Calculated properties

One impact of a neutral 50 eV Xe atom on fluorinated (-111) facet of m-HfO2 carrying 18.3 F per nm² (at normal incidence onto a 0 K slab, aimed 0.1 Å from the highest Hf, flight line 0.54 Å from F (1.8 Å above the top) and 0.10 Å from Hf (at the top), depth below the top host atom, heights above it negative) was studied in r2SCAN molecular dynamics (remark: one trajectory, not a mean), where its E_kin of the slab at 346.9 fs equals 15.43 eV and its E_kin of the slab at 512.1 fs equals 11.02 eV.
Within r2SCAN molecular dynamics, one impact of a neutral 25 eV Kr atom on bare Cu(111) (incident along the normal, aimed at a point 0.1 Å from the highest Cu atom, on a line that passes 0.10 Å from Cu at the top and 1.36 Å from Cu 2.1 Å below the top, slab at 0 K, depths below the host's highest atom, negative above it) (remark: one trajectory, not a mean) is found to have an E_kin of the slab at 584.5 fs of 2.95 eV.